crystal & symmetry & case & functional & remark & calculated minimum direct energy gap [eV] \\
\hline
trigonal AcBi2KLi2 & P-3m1 & (11-20) surface, 4.9 Å slab & HSEsol & - & 1.300 \\
monoclinic Cl2O2Pb2Sr & C2/m & two-dimensional structure, 3 layers thick & TASK & - & 4.029 \\
hexagonal MoN2Zn & P63/mmc & (11-20) surface, 5.8 Å slab & SG4 & doubtful: the gap is so narrow that the bands may be crossed or inverted & 0.094 \\
orthorhombic perovskite BiInO3 & Pna21 & (100) surface, 8.9 Å slab & HSEsol & - & 3.470 \\